Computed values

When In4AuIrCaSr (space group P1) is calculated with r2SCAN, the average distance d_avg from Ca to the 13 nearest atoms is 3.400 Å.